At the HSE06 hybrid DFT level, the PtZnIn(110) surface (F-43m, #216) (8.7 Å slab) (remark: doubtful: the k-mesh, or the interpolation on it, may be too coarse) shows a D(E) averaged from about 0.2 eV below to about 0.2 eV above E<sub>F</sub> of 0.374 states/eV per atom. According to DFT (PBEsol), substitutional molybdenum on the tungsten site (site 1 of 3) in ditungsten trinitride (Cm, #8) (on 1 of 12 sublattice sites) has a substitution energy of -0.06 eV. According to DFT (PBEsol), substitutional rubidium on the potassium site in K<sub>2</sub>AuBr<sub>4</sub> (P4/mmm, #123) (on 1 of 8 sublattice sites) has a substitution energy of -0.04 eV. According to DFT (PBEsol), the VCr<sub>8</sub>(100) surface (I4/mmm, #139) (8.5 Å slab) (remark: doubtful: a missing or small moment may come from starting with too little spin, or none) has an E<sub>vac</sub> − E<sub>F</sub> of 4.37 eV. At the r2SCAN+D3(BJ)-ATM level, the (11-20) surface of YZnAsO (R-3m) (7.8 Å film) shows a surface energy σ of 1.03 J/m2. Measurements on UPdSn (P63/mmc) find a = 4.608, c = 7.31 Å (CaIn2 type, X-ray diffraction). At the DFT (PBEsol) level, UPdSn (P63/mmc) shows an a-axis lattice constant of 4.912 Å and a c lattice constant of 5.671 Å. At the MACE-MPA-0 (machine-learned potential) level, the Hf<sub>2</sub>TiAl<sub>3</sub>(10-10) surface (P6<sub>3</sub>/mmc, #194) (9.2 Å slab) shows a surface energy σ of 1.61 J/m2. At the HSE06 hybrid DFT level, Cd substituting for Zn (site 3 of 3) in Ca2Zn4AlGe3 (P-4m2) (1 in 16) shows a D(E) averaged from about 0.4 eV below to about 0.4 eV above E<sub>F</sub> of 0.162 states/eV per atom. At the DFT (PBEsol) level, the CsScCdBr<sub>6</sub>(11-20) surface (P312, #149) (3.5 Å slab) shows a calculated E<sub>gap</sub> of 3.16 eV. At the MACE-MPA-0 (machine-learned potential) level, substitutional antimony on the arsenic site in InGa<sub>3</sub>P<sub>3</sub>As (R3m, #160) (on 1 of 4 sublattice sites) shows a substitution energy of 0.88 eV. According to WC, neutral antisite indium on the gallium sublattice (next to 4 Sb) in InGa<sub>3</sub>P<sub>2</sub>Sb<sub>2</sub> (P-4m2, #115) (pure-element reservoirs, 32-atom supercell) (remark: doubtful: it includes the strain energy of another functional's geometry) has a defect formation enthalpy ΔH<sub>f</sub> of 0.42 eV. According to optB88-vdW, the Ta<sub>4</sub>Mo<sub>3</sub>(0001) surface (R-3m, #166) (13.1 Å slab) has an E<sub>vac</sub> − E<sub>F</sub> of 3.99 eV.